Within optB86b-vdW, ordered Ga0.5Al0.5BN2 (Amm2) is found to have a volume of 8 Å³ per atom.
La3Tl2Ga (P-3m1) was studied in PET-MAD-S 1.6 (machine-learned potential), where its elastic constant C44 equals 8.11 GPa, its Poisson's ratio (Hill average) equals 0.432, its longitudinal speed of sound in a polycrystal equals 2.623 km/s, its transverse speed of sound in a polycrystal equals 0.908 km/s and its elastic Debye temperature equals 99.11 K.
AlB4N4P (R3m) was studied in r2SCAN meta-GGA, where its lattice constant a equals 2.816 Å, its lattice constant c equals 34.66 Å, its density equals 3.291 g/cm³ and its mean distance to the nearest neighbour equals 1.628 Å.
ZrTaC (R3m) was studied in r2SCAN meta-GGA (remark: without LO-TO splitting), where its highest zone-center phonon frequency equals 629 cm⁻¹.